Simulation summary

[r²SCAN] Bi2SeS2 (P-3m1): clamped-ion permittivity ε∞ computed with the r2SCAN functional = 11.33
[r²SCAN+U, at 300 K with vibrations] Cs2NaMoF6 (Fm-3m): V(300 K) from r2SCAN+U including phonons = 17.83 Å3/atom
[r²SCAN+rVV10] CsPbF3 (R3c): calculated min. direct gap = 4.13 eV
[r²SCAN] Ti3Cd2C2 (R-3m): B0 = 128 GPa